## xenotime YPO4
vdW-DF-cx results
lattice parameter a: 6.896 Å
unit-cell parameter c: 6.025 Å
expt.: a = 6.885, c = 5.982 Å

## LiI (Fm-3m)
MS2 results
ΔE_f: -1.25 eV atom⁻¹
expt.: formation enthalpy -270.3 kJ/mol (cubic, 298 K)